First-principles data

lead titanate [I4/mcm] by DFT-PBEsol -> frequency of the highest optical mode at Γ in the computed cell 788.9 cm⁻¹
B2 NiMn [Pm-3m], -1% biaxial strain in the (001) plane by DFT-PBE -> density 7.589 g cm⁻³, mean distance to the closest neighbouring atom 2.528 Å, d_min(Mn–first shell) 2.528 Å, distance from manganese to the furthest atom in its first coordination sphere 2.528 Å, ε_⊥ (normal to the (001) plane) 1.835 %